With HSE06, we obtain for BaMgAu₂V₂O₈ [P-3] a calculated density of 6.703 g/cc, an average distance from each atom to its closest neighbor of 1.895 Å, an a-axis length of 5.456 Å, a c-axis length of 7.548 Å and an Au-site bond length averaged over the 4 nearest neighbours of 2.352 Å.